Simulation summary

[DFT-HSE06] diamond cubic Si (Fd-3m), defect pair of F in an interstitial position and an Au substitutional (F_i–Au_Si), charge -1, spin 1/2, about Cs symmetry, nucleus: Au with 3 Si at 2.34 to 2.43 Å and 1 F at 2.47 Å, part of the defect, 2.43 Å from the atom with the most spin (remark: sensitive to the k-mesh): net spin on the atom (in its Voronoi cell) = 0.168 electrons, net s spin on the atom (in its PAW sphere) = -0.004 electrons, net p spin on the atom (in its PAW sphere) = 0.079 electrons, net d spin on the atom (in its PAW sphere) = 0.035 electrons